DFT results

Crystal, System, Theory, Remark, Nuclear quadrupole coupling constant C_Q of ¹⁷O [MHz]
"a-InGaZnO4 (low density, 4.75 g/cc)", "O atom (bonded to 2 In and 1 Ga; 3.69 Å from the defect) at interstitial H (charge +1; as a hydroxyl; nearest metals In at 2.6 Å, In at 2.6 Å, Zn at 3.7 Å, Zn at 3.7 Å and Zn at 3.8 Å)", LAK on r2SCAN geometries, such values missed their lab check; a learned potential made the glass, 5.50